DFT results

Q: What does PBEsol give for TaNbN2 (tantalum niobium nitride) (P-6)?
A: The V/N is 11.2 Å³/atom.

Task: estimate the revPBE result for Ga3PAs2 (Cc).
Answer: V/N 23.5 Å³/atom